DFT results

BEEF-vdW, on RPBE's structures predicts that the (0001) hexagonal DyPt4In4 surface in P63/mmc, No. 194 (slab: large) has an energy of adsorption Ead of carbon at the BEEF-vdW level of 3.986 eV, a CH3 adsorption energy (BEEF-vdW) of 0.65 eV and a BEEF-vdW adsorption energy of C relative to that of CH3 of 3.33 eV. BEEF-vdW, on RPBE's structures predicts that the (0001) hexagonal LiPd6Pb surface in P63/mmc, No. 194 has an energy of adsorption Ead of carbon at the BEEF-vdW level of 1.80 eV, a CH3 adsorption energy (BEEF-vdW) of 0.69 eV and a BEEF-vdW adsorption energy of C relative to that of CH3 of 1.11 eV.